- Ge$_2$Sn$_4$S$_3$Se$_3$ [P2/m, #10]: MACE-MPA-0 (machine-learned potential) (remark: without LO-TO splitting) maximum zone-center phonon frequency (no LO-TO splitting) 204 cm^-1